TiIrGe (P-62c) was studied in r2SCAN, where its resistivity–mean free path product along the worst axis equals 50.2 ×10⁻¹⁶ Ω m².

Within r²SCAN+rVV10, orthorhombic TaPtS5 (Cmcm) is found to have a resistivity–mean free path product along the worst axis of 461 ×10⁻¹⁶ Ω m².

tetragonal YAg2Si2 (I4/mmm) was studied in r2SCAN, where its resistivity–mean free path product along the worst axis equals 22.1 ×10⁻¹⁶ Ω m².

Within r2SCAN, orthorhombic AuSe2 (Pma2) is found to have a resistivity–mean free path product along the worst axis of 448 ×10⁻¹⁶ Ω m².

tetragonal Zr4Zn3In (P4/mmm) was studied in r2SCAN, where its resistivity–mean free path product along the worst axis equals 75.4 ×10⁻¹⁶ Ω m².

Within r2SCAN, Sc6Ag5Ga (Cmmm) is found to have a resistivity–mean free path product along the worst axis of 16.9 ×10⁻¹⁶ Ω m².

Within r²SCAN+rVV10, monoclinic Ag5Br4F2 (C2/m) is found to have a resistivity–mean free path product along the worst axis of 169 ×10⁻¹⁶ Ω m².

tetragonal Ca2Au3Al4Sn (P-4m2) was studied in r2SCAN, where its resistivity–mean free path product along the worst axis equals 22.2 ×10⁻¹⁶ Ω m².

Within r2SCAN, Y2RhIr3P4 (P-4m2) is found to have a resistivity–mean free path product along the worst axis of 25.7 ×10⁻¹⁶ Ω m².

monoclinic LaMg3In2 (C2/m) was studied in r2SCAN, where its resistivity–mean free path product along the worst axis equals 60.1 ×10⁻¹⁶ Ω m².

hexagonal Y4SnGeN2 (P-6m2) was studied in r2SCAN, where its resistivity–mean free path product along the worst axis equals 159 ×10⁻¹⁶ Ω m².

Within r2SCAN, tetragonal La2TaRh3Ge4 (P-4m2) is found to have a resistivity–mean free path product along the worst axis of 32.7 ×10⁻¹⁶ Ω m².

tetragonal CaNiAs2 (I-4m2) was studied in r2SCAN, where its resistivity–mean free path product along the worst axis equals 14.0 ×10⁻¹⁶ Ω m².

Within r2SCAN, tetragonal Hf2ZnIn (P4/mmm) is found to have a resistivity–mean free path product along the worst axis of 20.4 ×10⁻¹⁶ Ω m².

monoclinic Ir2In9 (P21/c) was studied in r2SCAN, where its resistivity–mean free path product along the worst axis equals 48.2 ×10⁻¹⁶ Ω m².

tetragonal LaPt2Si3 (I4/mmm) was studied in r2SCAN, where its resistivity–mean free path product along the worst axis equals 25.1 ×10⁻¹⁶ Ω m².